Computed values

crystal; symmetry; case; method; result
Ga3InCu2; P-4m2, tetragonal; -; DFT (r2SCAN); "width of hyperbolic range 0.00 eV; mean interband ε2 from 800 to 2500 nm 27"
AlYTe3; Ama2, orthorhombic; -; r²SCAN+rVV10; "hole density of states mass 0.69 m_e; effective density of valence states at 300 K 1.5e+19 per cm³; distance to the next valence band 0.25 eV"
NaMg4As3O12; I-42d, tetragonal; -; DFT (r2SCAN); "mean Bader charge (Na) 0.88 e; mean Bader charge (Mg) 1.78 e; mean Bader charge (As) 2.84 e; mean Bader charge (O) -1.37 e"
Cu2AuAsS4; I-42m; -; DFT (r2SCAN); density 5.67 g/cm³
DyPr2Cs3S6; C2/m, monoclinic; -; r²SCAN+rVV10; "mean Bader charge (Cs) 0.79 e; mean Bader charge (Pr) 1.97 e; mean Bader charge (Dy) 1.97 e; mean Bader charge (S) -1.38 e"
Zr4HfC5; I4/mmm, tetragonal; -; DFT (r2SCAN); "interband ε2 (3 eV) 10; interband ε2 (5 eV) 9.4"
CoTiSi; Pnma, orthorhombic; -; DFT (r2SCAN); net magnetic moment 0.28 μB/atom
Yb2CoS2O14Te2; P-1, triclinic; -; r²SCAN+U; "electrons per atom (filled shells, Yb 5d) 1.2; band centre from the valence band top (filled shells, Yb 5d) -4.34 eV; electrons per atom (filled shells, Yb 4f) 13; band centre from the valence band top (filled shells, Yb 4f) -1.95 eV; electrons per atom (filled shells, Co 3d) 7.2; band centre from the valence band top (filled shells, Co 3d) -2.30 eV"
Ru2Sr2P2N; C2/m, monoclinic; 99Ru Mössbauer spectrum; DFT (r2SCAN); "isomer shift against Ru metal (Ru) -0.24 mm/s; quadrupole coupling (Ru) 0.14 mm/s; field gradient Vzz (Ru) 1.75 ×10²¹ V/m²; field gradient's asymmetry (Ru) 0.83"
CrAlSc2O6; R3, rhombohedral; -; r²SCAN+U; elastic constant (C15) -12.3 GPa
Ti2CrPt2CuAl2; P-4m2; -; DFT (r2SCAN); net magnetic moment 0.00 μB/atom
Cs3SbS4·H2O; P2_1/c, monoclinic; -; r²SCAN+rVV10; "bulk over shear modulus 2.02; longitudinal sound speed 2.79 km/s; transverse sound speed 1.52 km/s; mean sound speed 1.70 km/s; Debye temperature 167 K; minimum lattice thermal conductivity 0.35 W/(m K)"